- Bi2OS2 [P4/nmm, No. 129], Ag interstitial defect (Ag_i): the study of a defect (r2SCAN+rVV10, against HSE06's band edges) defect formation energy for a midgap Fermi level, minimized over the allowed atomic chemical potentials 0.76 eV, midgap interstitial formation energy E_form relative to the elemental phase 0.76 eV
- Zn2CdSe3 [Cc, No. 9], As incorporated on the Se sublattice (AsSe): the study of a defect (r2SCAN+rVV10, against HSE06's band edges, with one trapped carrier's self-interaction removed) defect formation energy for a midgap Fermi level, minimized over the allowed atomic chemical potentials 0.65 eV
- Sc2Ti2O7 [C2/m], Sb on Ti's site: the study of a defect (r2SCAN, against HSE06's band edges) defect formation energy for a midgap Fermi level, minimized over the allowed atomic chemical potentials 0.27 eV, defect formation energy at mid-gap on the lowest-energy site under the most favorable growth conditions 0.27 eV
- Sr3MoO6 [R-3], interstitial Zn: the study of a defect (r2SCAN, against HSE06's band edges, with one trapped carrier's self-interaction removed) defect formation energy for a midgap Fermi level, minimized over the allowed atomic chemical potentials -0.62 eV, midgap interstitial formation energy E_form relative to the elemental phase -0.65 eV
- zinc-blende BP [F-43m], Ge on P's site: the study of a defect (r2SCAN, against HSE06's band edges) defect formation energy for a midgap Fermi level, minimized over the allowed atomic chemical potentials 1.32 eV
- beta-NaFeO2-type ZnGeN2, Mg interstitial defect (Mg_i): the study of a defect (r2SCAN, against HSE06's band edges) defect formation energy for a midgap Fermi level, minimized over the allowed atomic chemical potentials 3.24 eV, midgap interstitial formation energy E_form relative to the elemental phase 1.65 eV
- ZrMg2O4 [C2/m, No. 12], Al interstitial defect (Al_i): the study of a defect (r2SCAN, against HSE06's band edges) defect formation energy for a midgap Fermi level, minimized over the allowed atomic chemical potentials -1.33 eV, midgap interstitial formation energy E_form relative to the elemental phase -1.88 eV
- Cu2SiTe3 [Cc], interstitial Zn: the study of a defect (r2SCAN+rVV10, against HSE06's band edges) defect formation energy for a midgap Fermi level, minimized over the allowed atomic chemical potentials 2.43 eV, midgap interstitial formation energy E_form relative to the elemental phase 1.51 eV
- Zr3O3N2 [Cmcm, No. 63], Cr incorporated on the Zr sublattice (CrZr): the study of a defect (r2SCAN, against HSE06's band edges) defect formation energy for a midgap Fermi level, minimized over the allowed atomic chemical potentials 2.50 eV
- wurtzite InSb, Sn incorporated on the Sb sublattice (SnSb): the study of a defect (r2SCAN+rVV10, against HSE06's band edges) defect formation energy for a midgap Fermi level, minimized over the allowed atomic chemical potentials 0.39 eV
- BiErBa2O6 [C2/m, No. 12], Ti incorporated on the Bi sublattice (TiBi): the study of a defect (r2SCAN, against HSE06's band edges) defect formation energy for a midgap Fermi level, minimized over the allowed atomic chemical potentials 0.55 eV
- Cs2In2Sb3 [P21/c], interstitial Li: the study of a defect (r2SCAN+rVV10, against HSE06's band edges) defect formation energy for a midgap Fermi level, minimized over the allowed atomic chemical potentials 0.37 eV, midgap interstitial formation energy E_form relative to the elemental phase -0.46 eV
- Zn3TeSe2 [Cc, No. 9], Bi incorporated on the Te sublattice (BiTe): the study of a defect (r2SCAN+rVV10, against HSE06's band edges, with one trapped carrier's self-interaction removed) defect formation energy for a midgap Fermi level, minimized over the allowed atomic chemical potentials 1.15 eV, defect formation energy at mid-gap on the lowest-energy site under the most favorable growth conditions 1.15 eV
- BaSiO3 [R-3m], interstitial Na: the study of a defect (r2SCAN, against HSE06's band edges) defect formation energy for a midgap Fermi level, minimized over the allowed atomic chemical potentials 3.22 eV, midgap interstitial formation energy E_form relative to the elemental phase 2.53 eV
- SnIn2Te [I-42d, No. 122], Pd incorporated on the In sublattice (PdIn): the study of a defect (r2SCAN+rVV10, against HSE06's band edges) defect formation energy for a midgap Fermi level, minimized over the allowed atomic chemical potentials 2.40 eV
- Ga5La3O12 [Ia-3d, No. 230], F interstitial defect (F_i): the study of a defect (r2SCAN, against HSE06's band edges) defect formation energy for a midgap Fermi level, minimized over the allowed atomic chemical potentials 2.37 eV, interstitial incorporation energy of fluorine from its elemental phase, with the Fermi level at the centre of the band gap -1.04 eV
- Bi4Te3Se3 [R3m, No. 160], Ca interstitial defect (Ca_i): the study of a defect (r2SCAN+rVV10, against HSE06's band edges) defect formation energy for a midgap Fermi level, minimized over the allowed atomic chemical potentials 0.65 eV, midgap interstitial formation energy E_form relative to the elemental phase -3.29 eV
- W4Sr7O19 [C2/m, No. 12], vanadium incorporated on the W sublattice: the study of a defect (r2SCAN, against HSE06's band edges) defect formation energy for a midgap Fermi level, minimized over the allowed atomic chemical potentials 0.98 eV
- In2SbAs [P-4m2, No. 115], H interstitial defect (H_i): the study of a defect (r2SCAN+rVV10, against HSE06's band edges) defect formation energy for a midgap Fermi level, minimized over the allowed atomic chemical potentials 1.36 eV
- CuAg2PS4 [I-4, No. 82], N interstitial defect (N_i): the study of a defect (r2SCAN, against HSE06's band edges) defect formation energy for a midgap Fermi level, minimized over the allowed atomic chemical potentials 3.05 eV, midgap interstitial formation energy E_form relative to the elemental phase 2.02 eV
- Hg4MgS5 [I-4m2, No. 119], As interstitial defect (As_i): the study of a defect (r2SCAN+rVV10, against HSE06's band edges) defect formation energy for a midgap Fermi level, minimized over the allowed atomic chemical potentials 1.03 eV, midgap interstitial formation energy E_form relative to the elemental phase 1.03 eV
- alpha-W2ZrO8, Sb incorporated on the Zr sublattice (SbZr): the study of a defect (r2SCAN, against HSE06's band edges) defect formation energy for a midgap Fermi level, minimized over the allowed atomic chemical potentials 0.17 eV
- SnGe7Te8 [R3m, No. 160], As incorporated on the Te sublattice (AsTe): the study of a defect (r2SCAN+rVV10, against HSE06's band edges) defect formation energy for a midgap Fermi level, minimized over the allowed atomic chemical potentials 0.06 eV
- Cd2HgSe3 [Cc, No. 9], Na incorporated on the Cd sublattice (NaCd): the study of a defect (r2SCAN+rVV10, against HSE06's band edges) defect formation energy for a midgap Fermi level, minimized over the allowed atomic chemical potentials 0.81 eV, defect formation energy at mid-gap on the lowest-energy site under the most favorable growth conditions 0.80 eV
- CaSiP2 [P41212, No. 92], Pd incorporated on the Si sublattice (PdSi): the study of a defect (r2SCAN, against HSE06's band edges) defect formation energy for a midgap Fermi level, minimized over the allowed atomic chemical potentials 2.77 eV
- HfCa6O8 [Fm-3m, No. 225], La incorporated on the Hf sublattice (LaHf): the study of a defect (r2SCAN, against HSE06's band edges, with one trapped carrier's self-interaction removed) defect formation energy for a midgap Fermi level, minimized over the allowed atomic chemical potentials 2.08 eV
- Te2SeO7 [Pmn21, No. 31], Co incorporated on the Te sublattice (CoTe): the study of a defect (r2SCAN+rVV10, against HSE06's band edges) defect formation energy for a midgap Fermi level, minimized over the allowed atomic chemical potentials 1.23 eV
- GaAl3Sb4 [P-43m], Co on Al's site: the study of a defect (r2SCAN+rVV10, against HSE06's band edges) defect formation energy for a midgap Fermi level, minimized over the allowed atomic chemical potentials 1.76 eV
- ZrSnO4 [Cmmm], Sb on Sn's site: the study of a defect (r2SCAN, against HSE06's band edges, with one trapped carrier's self-interaction removed) defect formation energy for a midgap Fermi level, minimized over the allowed atomic chemical potentials -1.02 eV
- InZn3AgS5 [P1, No. 1], Cu interstitial defect (Cu_i): the study of a defect (r2SCAN, against HSE06's band edges) defect formation energy for a midgap Fermi level, minimized over the allowed atomic chemical potentials 1.09 eV, midgap interstitial formation energy E_form relative to the elemental phase 0.83 eV
- SiB3 [Imma, No. 74], As interstitial defect (As_i): the study of a defect (r2SCAN, against HSE06's band edges) defect formation energy for a midgap Fermi level, minimized over the allowed atomic chemical potentials 4.67 eV, midgap interstitial formation energy E_form relative to the elemental phase 3.55 eV
- Sc5La3O12 [Ia-3d, No. 230], Mn incorporated on the Sc sublattice (MnSc): the study of a defect (r2SCAN, against HSE06's band edges) defect formation energy for a midgap Fermi level, minimized over the allowed atomic chemical potentials 0.13 eV